Simulation summary

(10-11)-oriented Au3CoSb8 surface (space group No. 148), slab: large by BEEF-vdW, on RPBE's structures → adsorption energy of COOH by BEEF-vdW -0.36 eV, adsorption energy of HCOO by BEEF-vdW -0.78 eV, adsorption energy of COOH less that of HCOO by BEEF-vdW 0.43 eV
(100)-oriented pyrite-type AuSb2 surface, slab: large by BEEF-vdW, on RPBE's structures → adsorption energy of COOH by BEEF-vdW -0.04 eV, adsorption energy of HCOO by BEEF-vdW -0.60 eV, adsorption energy of COOH less that of HCOO by BEEF-vdW 0.56 eV